Computed values

Calculations on RuCuSr₂O₆ in I4/m, No. 87 with r2SCAN yield an elastic shear modulus of 66.0 GPa, a Young modulus of 171 GPa, a Poisson's coefficient ν of 0.29, a density ρ of 6.00 g/cm^3, a bulk modulus −V(∂P/∂V) of 133 GPa and an AU of 0.91.